Calculated properties

Au2MnZrSe4 [Fmm2, orthorhombic] by DFT (PBEsol) → hole eff. mass (directional harmonic avg.) 0.703 m0, frequency of the highest optical mode at Γ in the computed cell 253.2 cm^-1, largest on-site spin moment 4.074 Bohr magnetons
RbTlPdF3Br [Pm, monoclinic], under biaxial strain of +1% in the (001) plane by DD-r2SCANH → theoretical bandgap energy 4.54 eV
β-Sn [I41/amd], +1% uniaxial strain along [001], other dimensions held by r2SCAN meta-GGA → theoretical bandgap energy 0.00 eV [expt.: unstrained Sn (I41/amd): band gap 0 eV (a metal, no gap)]
TiVW6 [P4/mmm, tetragonal] by r2SCAN meta-GGA → mean atomic volume 15.5 Å^3/atom